First-principles data

Within r²SCAN+rVV10, a film of Ta2C(0001) [P-3m1] on LaGaO3(110) [Pnma] is found to have a minimum interfacial distance of 2.13 angstrom and an interface dipole Δ of 1.44 eV.